DFT results

AsP$_{3}$ [P$\bar{3}$m1] was studied in HSE06+D3(BJ) (remark: doubtful: it relaxed to a cell whose proportions differ from the given one's by over 8%), where its density of electronic states g(E) within roughly 0.4 eV on either side of the Fermi level equals 0.136 states/eV per atom, its highest Gamma-point phonon wavenumber of the calculated cell equals 506.2 cm-1 and its ΔE$_{mix}$ vs. P$\bar{3}$m1 P and P$\bar{3}$m1 As equals 16.63 meV atom⁻¹. Lu$_{2}$InSn$_{3}$O$_{6}$ [C2/m] (-3% biaxial strain in the (010) plane) was studied in r2SCAN, where its lowest zone-center optical phonon frequency (negative if imaginary) equals 36.99 cm-1. Within r²SCAN+D3(BJ)-ATM, YAsO$_{3}$ [R3m] is found to have an enthalpy of formation of -2.61 eV atom⁻¹. Within PBEsol, LiZrPtIn [F$\bar{4}$3m] is found to have a lowest zone-center optical phonon frequency (negative if imaginary) of 147.6 cm-1, an isotropic average of the lattice thermal conductivity tensor at room temperature of 9.470 W/m·K, a directionally averaged lattice thermal conductivity at room temperature without isotope scattering of 9.683 W/m·K, a mean clamped-ion dielectric constant of 18.02, a directionally averaged long-wavelength refractive index of 4.245 and a birefringence (n$_{e}$ − n$_{o}$) of 0.000. Within AM05, KRbNa2Cd2Te4 [C222] is found to have a CBM effective mass of 0.15 m₀. Within PBEsol+D3(BJ), CsCdSbCl$_{6}$ [P312] is found to have a mean clamped-ion dielectric constant of 3.053, a directionally averaged long-wavelength refractive index of 1.747 and a birefringence (n$_{e}$ − n$_{o}$) of -0.179. B$_{2}$PSb [I$\bar{4}$2d] was studied in PBEsol, where its Voigt–Reuss–Hill shear modulus equals 118.5 GPa, its isotropic Young's modulus in the Voigt–Reuss–Hill (VRH) scheme equals 275.1 GPa, its second-order elastic constant C$_{11}$ equals 261.6 GPa, its second-order elastic constant C$_{12}$ equals 69.00 GPa and its second-order elastic constant C$_{13}$ equals 76.33 GPa. Within SevenNet-0+D3(BJ) (machine-learned potential), Y$_{2}$TaNbO$_{8}$ [P2] is found to have a speed of sound (shear waves, polycrystal) of 3.126 km/s and an elastic Debye temperature θ$_{D}$ of 449.6 K. Within r2SCAN, Y$_{4}$ZnSi$_{3}$ [P4/mmm] (on the lattice of Y4ZnGa3) is found to have a density of electronic states g(E) within roughly 0.2 eV on either side of the Fermi level of 0.713 states/eV per atom. CrRu$_{2}$Ga [Fm$\bar{3}$m] (on the lattice of CrMn2Ga) was studied in PBEsol+DMFT, where its maximum dynamically screened moment of a d shell in the paramagnetic state equals 1.804 μB, its instantaneous d-shell moment (maximum over sites) equals 2.583 μB and its quasiparticle mass renormalisation equals 2.505. ZrTaAu [P4/nmm] was studied in rVV10, where its density of electronic states g(E) within roughly 0.4 eV on either side of the Fermi level equals 0.830 states/eV per atom. La$_{4}$In$_{2}$O [I4/mmm] was studied in PBEsol, where its V/N equals 28.7 Å^3/atom. Zr$_{2}$PtH$_{2}$ [I4/mmm] was studied in HISS (remark: without LO-TO splitting), where its highest phonon wavenumber at q = 0 (without LO–TO splitting) equals 1191 cm-1. MgAgF$_{4}$ [I4/mcm] was studied in r²SCAN+SOC, where its density of electronic states g(E) within roughly 0.4 eV on either side of the Fermi level equals 0.412 states/eV per atom. MoRuRhPt [Pmmm] was studied in PET-OMat-S (machine-learned potential), where its Voigt–Reuss–Hill shear modulus equals 153.4 GPa, its isotropic Young's modulus in the Voigt–Reuss–Hill (VRH) scheme equals 387.9 GPa, its isotropic Poisson ratio (VRH) equals 0.264, its longitudinal acoustic velocity (polycrystalline average) equals 5.830 km/s, its speed of sound (shear waves, polycrystal) equals 3.302 km/s and its elastic Debye temperature θ$_{D}$ equals 447.3 K. Within WC, MgLaSn [I4/mmm] (remark: doubtful: the average over energy may be far from the value at the Fermi level itself, and can even change the other way) is found to have a density of electronic states g(E) within roughly 0.2 eV on either side of the Fermi level of 0.538 states/eV per atom.